We ran r²SCAN on a Ga atom (bonded to 5 O; 3.59 Å from the defect) at an O vacancy holding one H (charge +1; as H on metal; the missing O was bonded to 3 In and 1 Zn; nearest metals In at 2.1 Å, In at 2.3 Å, In at 2.4 Å, Zn at 2.4 Å and Zn at 3.0 Å) in amorphous InGaZnO4 (remark: such values missed their lab check; a learned potential made the glass) and found that its NQCC C_Q for Ga-71 is -19.4 MHz and its quadrupolar asymmetry parameter η<sub>Q</sub> is 0.42.